Computed values

Formula	System	Theory	Remark	Oxygen-17 quadrupolar coupling C_Q [MHz]
amorphous In-Ga mixed oxide with a molar In-to-Ga ratio of 1:5	O atom (bonded to 1 In and 2 Ga; 2.89 Å from the defect) at interstitial H (charge -1; as a hydroxyl; nearest metals Ga at 2.5 Å, Ga at 2.6 Å, Ga at 2.8 Å, Ga at 3.0 Å and Ga at 3.2 Å)	HSE06 on r2SCAN geometries	such values missed their lab check; a learned potential made the glass; metals trap two of the electrons, and in HSE06 such forms are almost never as stable as charge +1; includes a lasting rearrangement of the glass	-4.93